When the elementary step cyclo[C(CO)CHCHCHCH]* → cyclo[CCHCHCHCH]* + CO* over Ir(100) is calculated with rev-vdW-DF2, the length of the breaking C-C bond at the TS is 1.97 Å, the rigid-slab imaginary frequency at the first-order saddle point, given as a positive number is 386 cm^-1, the Bader charge on the adsorbate in the transition state (net) is -0.27 e and the ZPVE correction to the forward barrier height is -0.06 eV.
When the gas-phase oxidative-addition pathway from Pt(CH3)2 + H2S to PtH(CH3)2(SH) is calculated with ωB97X-D3(BJ) (remark: a species has a lower, rearranged form; the path may end in a higher isomer of the product), the partial charge on the product's platinum atom (Hirshfeld scheme) is 0.38 e.
When Si-C bond breaking by HF in the water-solvated SiF3-CH3 cluster model of a low-permittivity organosilicate (with 3 extra explicit water molecules and 1 M etchant, via an associative route) is calculated with ωB97M-V/C-PCM//B3LYP-D4 (remark: this method missed its lab check), the Gibbs free energy of the product complex relative to the separated reactants at 25 °C is -72.4 kJ mol⁻¹.
When the reaction O-H* + Zr(MeCp)2Me(OMe) → O-Zr(MeCp)2Me* + MeOH (first ligand exchange) on (-111) surface of monoclinic ZrO2, hydroxylated with 4.5 bridging OH per nm² (in-plane supercell area of 1.33 nm²) is calculated with HSE06-D3(BJ)//r2SCAN+rVV10 (remark: r2SCAN+rVV10 missed its lab check on barriers; a higher saddle may lie on the way), the energy barrier relative to the adsorbed reactants is 0.69 eV, the transition-state energy relative to the separated reactants is -1.36 eV, the reverse barrier from the adsorbed products is 0.24 eV and the overall kinetic barrier (largest E_later − E_earlier over all pairs of states, counting desorption) is 0.70 eV.
We ran ωB97M-V/SMD//B3LYP-D4 with 12 explicit outer waters on the complex formation step Zn(C2H3O2)2(H2O)4 + C2H3O2⁻ ⇄ Zn(C2H3O2)3(H2O)3⁻ + H2O in aqueous medium (ligand, in any protonation state: acetate) (remark: this method missed its lab check; the method's mean absolute error on like measurements is 2.5 log units) and found that its base-10 logarithm of the binding constant K at 25 °C is 0.2 and its standard free energy of reaction (ΔG°_r, 25 °C) is -1.2 kJ mol⁻¹.
We ran HSE06-D3(BJ)//r2SCAN+rVV10 on the reaction ZrI2* + 2 F* → Zr vacancy + ZrF2I2(g) at a top Zr atom (originally bonded to 6 F) on ZrF4 in amorphous form (surface area of 1.39 nm² per cell) (remark: not checked against measurements; one site of one small amorphous model) and found that its energy required for desorption of the etch product is 2.53 eV.
When a Ga atom (bonded to 4 O and 1 H; to 4 O without the defect; 1.76 Å from the defect) at interstitial H (charge -1; as H on metal; nearest metals Ga at 1.7 Å, Ga at 1.8 Å, Ga at 2.7 Å, Ga at 3.2 Å and Ga at 3.2 Å) in amorphous indium gallium oxide with an atomic In:Ga ratio of 1:5 is calculated with HSE06 on r2SCAN geometries (remark: such values missed their lab check; a learned potential made the glass; usually not the lowest form at this charge), the ⁷¹Ga quadrupolar coupling constant C_Q is 19.7 MHz.
We ran HSE06 on an O vacancy near the interface of Hf0.5Zr0.5O2/SiO2 on Si(001) (2.6 Å into the amorphous SiO2 from interface 4, the lower (001) face of Si against SiO2, at a site bonded to 2 Si) (remark: one site in one model; shallow levels aren't counted; includes a wider rearrangement of the stack) and found that its stable charge state q for EF = EV (Si) is 2 e and its q at EF = E_CBM of Si is 0.00 e.
We ran r2SCAN on r2SCAN+rVV10 geometries on a surface O atom (bonded to H and Ga, and to Ga of the adsorbate; donating an H bond to O; 1.7 Å below the adsorbate-free surface's top heavy atom) beside the adsorbed product of the step O-Ga(NMe2)2* + H2O → O-Ga(NMe2)(OH)* + HNMe2 (earlier: Ga(NMe2)3 monomer binds at O-H and loses NMe2 as HNMe2) on am-InGaZnO4 with a surface OH concentration of 6.9 per nm² (surface coverage 0.86 nm⁻²) (remark: one small patch, and a learned potential made the glass; the surface is metastable, as it has a lower form; the product may have lower forms) and found that its O Bader charge (ground state) is -1.34 e and its net Bader charge of the core-ionized oxygen atom, core-hole charge included is -0.94 e.
We ran r2SCAN+rVV10 on the antipolar Pbca phase of ZrO2 with Ba and Ta substituted on 6.25% and 12.5% of the cation sites, respectively (stress-free, Zr26Ta4Ba2O64 SQS supercell, one configuration) and found that its effective CN of Ta is 6.4, its mean Ta bond length is 2.039 Å, its effective CN of Zr is 6.7, its mean Zr bond length is 2.151 Å, its effective CN of Ba is 7.0 and its mean Ba bond length is 2.518 Å.
When copper on the aluminum site (Cu_Al) in cubic AuAl2 (Fm-3m) is calculated with r2SCAN, the QTAIM atomic charge q(Cu) is 0.12 e, the Cu magnetic moment is 0 μB, the relaxation volume is -1.6 Å³, the closest Cu-Au contact is 2.65 Å and the closest Cu-Al contact is 2.95 Å.
We ran RPBE//r2SCAN+rVV10 on the reaction Si2H6(g) → SiH3* + SiH3* (dissociative adsorption; SiH3 goes to the In atom and SiH3 to the P atom) at two top atoms that face each other across a trough (bare In and bare P) on clean InP(110) surface (in-plane supercell area of 1.47 nm²) (remark: not checked against measurements) and found that its ΔE_ads of the pre-reaction complex (negative when bound) is 0.20 eV and its product energy relative to the isolated reactants is 0.18 eV.
When P_In defect near the interface between Al2O3 and In-terminated InP(001) (8.6 Å into the InP from interface 2, the lower cation-terminated (001) face of InP against Al2O3, at a site bonded to 4 P) is calculated with TASK (remark: one site in one model; the same calculation in HSE06 missed its lab check), the spacing of the (q/q−1) and (q+1/q) charge transition levels, U_eff = ε(q/q−1) − ε(q+1/q), at q = 0 is 0.94 eV.
When the abstraction Zn(CH3)2(g) + NH2(g) → Zn(CH2)(CH3)(g) + NH3(g) is calculated with CCSD(T)//ωB97X-D3(BJ) (remark: the same calculation in ωB97M-V missed its lab check on activation energies; its basis overbinds saddles with such heavy atoms, so the barrier is probably too low), the Δ‡H at 298 K (doublet PES, referenced to separated reactants) is 32.2 kJ mol⁻¹.
We ran harmonic transition-state theory on RPBE//rev-vdW-DF2 on the reaction ScBr* → Sc* + Br* on Sc/Si-terminated ScSi(010) (axes c < a < b) and found that its log10 of the forward rate constant in s⁻¹ at 200 °C is 6.1, its log10 of the forward rate constant in s⁻¹ at 300 °C is 7.2, its log10 of the forward rate constant in s⁻¹ at 400 °C is 8.0 and its log10 of the backward rate constant in site⁻¹ s⁻¹ at 300 °C and unit coverages is 11.3.
We ran HSE06 on r2SCAN geometries on a Zn atom (bonded to 5 O at 1.92 to 2.28 Å) in amorphous InGaZnO_x (In/Ga/Zn molar ratio 4/1/1) (no defects, quench #6) (remark: such values missed their lab check; a learned potential made the glass) and found that its ⁶⁷Zn NQCC (C_Q) is -25.6 MHz.